DFT results

Formula; System; Method; Remark; Adsorption energy before reaction (negative if bound) [eV]; Reaction energy from separated reactants to separated products [eV]; Reaction energy ΔE, separated reactants → adsorbed products (before desorption) [eV]; Energy of desorption of the gaseous product [eV]
α-cristobalite SiO2(101) with 4.9 single silanols per nm²; "reaction O-Hf(C5H5)2Me* + H2O → O-Hf(C5H5)2(OH)* + CH4 (co-reactant's ligand exchange; following O-H* + HfCp2Me2 → O-Hf(C5H5)2Me* + CH4; the grafted Hf is bonded to one O of the surface), 1.63 nm² cell"; ωB97M-V//r2SCAN+rVV10; not checked against measurements; -0.60; -1.69; -1.91; 0.22